formula  symmetry  case  method  result
monoclinic HfO₂  -  (Al_Hf + Sr_Hf) complex  HSE  μ_spin(q = -3) 0 Bohr magnetons
MgAl₂SiN₄  I4̄2m, #121  V_Al⁰ defect, Al-rich  r²SCAN  defect formation energy 9.25 eV